r²SCAN+rVV10 gives the (310) facet of orthorhombic Cd<sub>2</sub>S<sub>3</sub>Zn (Cmc2<sub>1</sub>, #36) a surface energy of 0.56 J/m².

r²SCAN gives the (010) facet of orthorhombic GaLa<sub>3</sub>Ni<sub>3</sub> (Cmcm, #63) (without spin polarization) a surface energy of 0.87 J/m².

r²SCAN gives the (100) facet of orthorhombic Al<sub>5</sub>N<sub>3</sub>O<sub>3</sub> (Pmm2, #25) (remark: may be polar) a surface energy of 2.23 J/m².

r²SCAN predicts that the (10-12) facet of trigonal Co<sub>3</sub>Ge<sub>2</sub>Mn (P-3m1, #164) has a surface energy of 1.59 J/m².

r²SCAN gives the (010) surface of Cs10AsPS8Cl4 (Imm2) a surface energy of 0.18 J/m².

r²SCAN gives the (100) facet of monoclinic Ge<sub>4</sub>Sc<sub>2</sub>Zr<sub>3</sub> (P2<sub>1</sub>/c, #14) a surface energy of 1.36 J/m².

r²SCAN gives the (01-1) surface of AgSn8W7O32 (P1) a surface energy of 0.41 J/m².

RPBE predicts that the (110) facet of cubic CoNi<sub>3</sub>Si<sub>8</sub> (Pm-3m, #221) (without spin polarization) has a surface energy of 1.16 J/m².

r²SCAN+rVV10 gives the (100) facet of monoclinic O<sub>5</sub>SZn<sub>2</sub> (C2/m, #12) a surface energy of 0.51 J/m².

r²SCAN predicts that the (111) facet of orthorhombic CaO<sub>3</sub> (Aea2, #41) (remark: may be polar) has a surface energy of 0.97 J/m².

r²SCAN predicts that the (20-21) facet of WC-type vanadium nitride has a surface energy of 3.25 J/m².

r²SCAN predicts that the (201) facet of orthorhombic Nd<sub>3</sub>Te<sub>2</sub> (Pnma, #62) has a surface energy of 0.76 J/m².

r²SCAN gives the (10-10) surface of TiGe2 (P6222) a surface energy of 1.44 J/m².

r²SCAN+rVV10 gives the (11-20) facet of rhombohedral Al<sub>3</sub>CdGaSb<sub>4</sub>Se (R3m, #160) a surface energy of 0.68 J/m².

r²SCAN gives the (20-21) facet of hexagonal CIrV<sub>2</sub> (P6<sub>3</sub>/mmc, #194) a surface energy of 2.68 J/m².

r²SCAN predicts that the (100) facet of monoclinic AlGe<sub>2</sub>Sr<sub>3</sub> (C2/m, #12) has a surface energy of 0.44 J/m².

r²SCAN gives the (112) facet of tetragonal AsGaPd<sub>5</sub> (P4/mmm, #123) a surface energy of 1.29 J/m².

r²SCAN gives the (110) surface of Ga8SbAs7 (F-43m) a surface energy of 0.67 J/m².

RPBE gives the (211) surface of BiPtSe (P213) a surface energy of 0.34 J/m².

r²SCAN predicts that the (20-1) facet of monoclinic B<sub>16</sub>FeW<sub>15</sub> (C2, #5) has a surface energy of 3.25 J/m².

r²SCAN predicts that the (110) facet of monoclinic GeIn<sub>2</sub>MgN<sub>4</sub> (Pc, #7) (remark: may be polar) has a surface energy of 1.64 J/m².

r²SCAN gives the (001) facet of tetragonal Al<sub>4</sub>IrPrSi<sub>2</sub> (P4/mmm, #123) a surface energy of 1.02 J/m².

r²SCAN predicts that the (110) facet of monoclinic K<sub>3</sub>S<sub>3</sub>Ti (C2/m, #12) has a surface energy of 0.30 J/m².

r²SCAN predicts that the (31-1) facet of monoclinic Hf<sub>2</sub>N<sub>3</sub>Ti<sub>2</sub> (C2/m, #12) has a surface energy of 1.70 J/m².

r²SCAN predicts that the (111) surface of PrOS (Cmce) has a surface energy of 0.90 J/m².

r²SCAN+U+rVV10 predicts that the (001) facet of monoclinic CrMnO<sub>6</sub>Se (P2<sub>1</sub>, #4) has a surface energy of 0.22 J/m².

r²SCAN predicts that the (310) facet of phoenicochroite (basic lead chromate) (without spin polarization) has a surface energy of 0.34 J/m².

r²SCAN gives the (0001) facet of hexagonal CoMn<sub>3</sub>Nb<sub>2</sub> (P6<sub>3</sub>/mmc, #194) a surface energy of 2.57 J/m².

r²SCAN gives the (100) facet of orthorhombic Ba<sub>4</sub>In<sub>6</sub>O<sub>13</sub> (Iba2, #45) a surface energy of 0.92 J/m².

r²SCAN+rVV10 predicts that the (31-2) facet of monoclinic Bi<sub>5</sub>Cd<sub>2</sub>In (Cm, #8) has a surface energy of 0.46 J/m².

r²SCAN predicts that the (114) facet of tetragonal AlPt<sub>4</sub>Zn<sub>3</sub> (I4/mmm, #139) has a surface energy of 1.40 J/m².

r²SCAN+U predicts that the (1-10) facet of triclinic CuFNbO<sub>3</sub> (P-1, #2) has a surface energy of 0.80 J/m².